Within SCAN, orthorhombic WNb in No. 65 (remark: doubtful: it includes the strain energy of another functional's geometry) is found to have an energy relative to the Cmme structure of -12.62 meV/atom.